Simulation summary

| crystal | space group | theory | result |
|---|---|---|---|
| MgCuZnCdSe4 | #82 | DFT-HSE06 | formation energy -0.71 eV/atom |
| Zr-Pd-Au-Al compound ZrPdAuAl | #44 | DFT (LDA) | density of states within about 0.4 eV of the Fermi level 0.456 states/eV per atom |